gaseous ZnH(OEt), name: ethoxohydridozinc by binary-encounter-Bethe (BEB) theory on Hartree-Fock orbitals with an ωB97M-V threshold (remark: not checked against measurements) -> electron-impact ionization rate coefficient (Maxwellian electrons, kT = 2 eV) 2e-16 m³/s, electron-impact ionization rate coefficient (Maxwellian electrons, kT = 3 eV) 1.7e-15 m³/s, electron-impact ionization rate coefficient (Maxwellian electrons, kT = 5 eV) 1.1e-14 m³/s, electron-impact ionization rate coefficient (Maxwellian electrons, kT = 10 eV) 6.3e-14 m³/s
a-In-Ga-O (cation ratio In:Ga = 1:1), metal with a share of the trapped electrons at an O vacancy holding one H (charge -1; with two electrons trapped on metals) by LAK on r²SCAN geometries (remark: such values missed their lab check; a learned potential made the glass; some sites may ionize in a larger cell; most sites are probably less stable than at charge +1) -> size of the quadrupole coupling C_Q of ⁷¹Ga (mean over 4 sites where that is Ga) 28.1 MHz, size of the quadrupole coupling C_Q of ⁷¹Ga (lowest of 4 sites where that is Ga) 12.5 MHz, size of the quadrupole coupling C_Q of ⁷¹Ga (highest of 4 sites where that is Ga) 54.0 MHz, scatter (1σ) of the size of the quadrupole coupling C_Q of ⁷¹Ga (over 4 sites where that is Ga) 18.5 MHz
AlN(0001) surface terminated by NH<sub>2</sub> on three quarters of the top Al and by NH<sub>3</sub> on the remaining quarter, reaction N-H* + MoCl5 → N-MoCl4* + HCl, 1.00 nm² supercell by rev-vdW-DF2//r²SCAN+rVV10 (remark: not checked against measurements; other bonds change too; the polar slab has an unscreened field) -> reaction energy (from the separated reactants to the adsorbed products) -1.94 eV, reaction energy (from the separated reactants to the separated products) -1.54 eV, desorption energy of the gaseous product 0.40 eV
α-cristobalite SiO2(101) with 4.9 single silanols per nm², band of the Si-O stretch of OH bonded to Si (mixed with the bend of OH bonded to Si; motion of the slab's own bonds; 4 modes per cell) at the reacting site before the step O-H* + RuCp2 → O-Ru(C5H5)* + CpH, 1.6 nm² cell by DFT-PBEsol -> mean length of the stretching bonds 1.641 Å
(010)-oriented 180° domain boundary in polar orthorhombic Hf<sub>0.5</sub>Zr<sub>0.5</sub>O<sub>2</sub>, space group Pca2_1, with the tetragonal pattern reversed and the polar layers in register, which is locally Pbca, cations ordered in planes that alternate along c by DFT-PBEsol (remark: not checked against measurements) -> wall energy -24.1 mJ/m², barrier for the whole wall to move one step (with oxygen staying in its cation tetrahedron) 514.7 mJ/m², change in polarization across the wall (with oxygen staying in its cation tetrahedron) 108.8 μC/cm²
a-Al<sub>2</sub>O<sub>3</sub> slab with 7.2 surface OH per nm², octylphosphonic acid adsorbed, 2.22 nm² supercell by transition-state theory on HSE06-D3(BJ)//r²SCAN+rVV10 (remark: not checked against measurements; includes a surface proton's move; one patch of a glass that a learned potential made; the slab has a lower form) -> Arrhenius activation energy of molecular desorption (250 °C) 2.92 eV, log10 of the rate constant of molecular desorption in s⁻¹ (150 °C) -12.1, log10 of the rate constant of molecular desorption in s⁻¹ (250 °C) -5.4, log10 of the rate constant of molecular desorption in s⁻¹ (350 °C) -0.9, log10 of the rate constant of molecular desorption in s⁻¹ (450 °C) 2.3
reaction 2 Ru(chd)(CO)3(g) + 6 SiH3Cl(g) → Ru2Si3(s) + 2 chd(g) + 3 SiCl2(g) + 6 CO(g) + 9 H2(g), chd: 1,3-cyclohexadiene by CCSD(T) with measured sublimation enthalpies and rev-vdW-DF2's formation energy of the solid -> reaction enthalpy at 298 K 4.14 eV
amorphous In-Ga-Zn oxide (In:Ga:Zn = 5:1:6), O atom (bonded to 1 In, 1 Ga and 2 Zn; 3.17 Å from the defect) at an O vacancy holding one H (charge +1; as H on metal; the missing O was bonded to 1 In, 1 Ga and 2 Zn; nearest metals Zn at 1.9 Å, In at 2.0 Å, Ga at 2.9 Å, Zn at 3.5 Å and Zn at 3.6 Å) by DFT (r2SCAN) (remark: such values missed their lab check; a learned potential made the glass; includes a lasting rearrangement of the glass) -> quadrupole coupling C_Q of ¹⁷O 2.77 MHz, field-gradient asymmetry η 0.89